Calculated properties

## As1 Br1 Zn2 in Pna2$_1$
r2SCAN+rVV10 results
formation energy per atom: -0.48 eV per atom

## N16 Nb3 Zr13 in P-6m2, neutral missing N atom ($\mathrm{v_{N}}$), N-rich growth conditions
r2SCAN results
formation enthalpy: 2.56 eV

## Ca1 Hf1 N2 in P6$_3$/mmc, neutral missing N atom ($\mathrm{v_{N}}$)
r2SCAN results
net moment change per monovacancy (ΔM$_{vac}$): 0.00 μB

## Ge2 Si1 in Cmcm
r2SCAN results
formation energy per atom: 0.02 eV per atom

## Ba5 Ga2 O5 Pt2 in I4/mmm
PBEsol results
magnetic moment per atom: 0.00 Bohr magnetons per atom

## Ba2 Hg1 O3 in Immm
r2SCAN results
volume per atom: 19.3 Å³/atom

## In2 Ni3 Sn1 in P-6m2
r2SCAN results
bulk modulus K: 122 GPa

## (110)-oriented Nd1 Pt1 Sb1 surface in F-43m
r2SCAN results
surface energy σ: 1.12 J m⁻²

## Be1 Li1 N4 P1 Sn1 in Pc, H at an interstitial site ($\mathrm{H_{i}}$)
r2SCAN results
binding energy (BE) of one additional H atom: -1.98 eV
lattice volume expansion due to a single hydrogen interstitial: 8.0 Å^3
total magnetic moment of the cell with one extra H atom relative to the pristine cell: 1 μB

## C2 Sn2 Ti2 V1 in P-3m1
r2SCAN results
modulus of rigidity (G): 71 GPa
Young's modulus of elasticity: 180 GPa

## B8 Hf5 In2 in P-6m2
PBEsol results
volume per atom: 12.3 Å³/atom

## BaNiP in Cmce
r2SCAN results
magnetic moment per atom: 0.00 Bohr magnetons per atom

## Cu1 Li3 Mg4 Mo12 Na12 O48 in R-3
r2SCAN results
magnetic moment per atom: 0.00 Bohr magnetons per atom

## Ba1 Mo1 S4 in C2/m
vdW-DF3-opt2 results
magnetic moment per atom: 0.00 Bohr magnetons per atom

## Ru3PtAl4 in Pmmm, (112) surface
r2SCAN results
surface energy σ: 2.32 J m⁻²

## KSr15Ir8Ta8O48 in R3
r2SCAN results
density: 8.38 g/cm^3
signed distance to the hull of all other phases (positive above): 22 meV/atom
cohesive energy of the solid: 6.19 eV per atom

## Cs2Sc6Se9 in P-31m
r2SCAN results
formation energy per atom: -1.90 eV per atom

## Cu1 H4 Mg1 O4 in C2/c
r2SCAN+U+rVV10 results
largest atomic magnetic moment: 0.70 μB
net magnetization: 0.00 T
magnetic energy difference ΔE = E$_{other}$ − E$_{FM}$ (lowest-energy other order): -5 meV per magnetic atom

## ordered Ga$_{0.5}$Al$_{0.5}$S in R3m
r2SCAN+rVV10 results
bulk modulus K: 36 GPa

## Be1 Li2 Nb2 O5 in R3m
r2SCAN results
bulk modulus K: 172 GPa

## Hf3Zr9O4 in R32
r2SCAN results
volume per atom: 17.8 Å³/atom

## MgCN2 in R-3m
the study of doping limits (r2SCAN, against HSE06's band edges) results
lowest Fermi level attainable by p-type doping, referenced to the VBM: 1.18 eV
n-type doping limit below the conduction band minimum: 0.84 eV

## Nb4O in I4/mmm
r2SCAN results
density: 8.34 g/cm^3
signed distance to the hull of all other phases (positive above): 54 meV/atom
cohesive energy of the solid: 6.55 eV per atom
total density of states (TDOS) at E$_F$: 0.60 per eV per atom

## MnAs2 in Pnnm
r2SCAN results
density: 6.11 g/cm^3
signed distance to the hull of all other phases (positive above): 21 meV/atom
cohesive energy of the solid: 3.26 eV per atom
total density of states (TDOS) at E$_F$: 0.31 per eV per atom

## Fe8Ga in C2/m, (10-1) surface
r2SCAN results
vacuum work function: 3.91 eV

## Sr2CaWO6 in P21/c
r2SCAN results
formation energy per atom: -3.06 eV per atom

## (101)-oriented H2 Li1 O4 V1 surface in C2
r2SCAN+rVV10 results
valence band maximum below the vacuum level: 7.45 eV

## Cs3 S6 Se6 Ta8 Te4 in P-6m2
r2SCAN results
density: 6.50 g/cm^3
signed distance to the hull of all other phases (positive above): 5 meV/atom
cohesive energy of the solid: 5.08 eV per atom
total density of states (TDOS) at E$_F$: 0.31 per eV per atom

## Ca1 N27 Nb6 Zr20 in C2/m
r2SCAN results
modulus of rigidity (G): 162 GPa
Young's modulus of elasticity: 405 GPa

## PbGa2S4 in Fddd, Zn on Ga's site
the study of a defect (r2SCAN+rVV10, against HSE06's band edges) results
ΔE$_f$ of the defect at midgap under optimal growth conditions for its formation: 0.09 eV

## (310)-oriented Cu3 O12 Ta2 Ti2 surface in Pn-3
r2SCAN+U results
remark: may be polar
surface energy σ: 1.47 J m⁻²

## Cu3 Ga1 P2 in I-42d
HSEsol results
volume per atom: 14.3 Å³/atom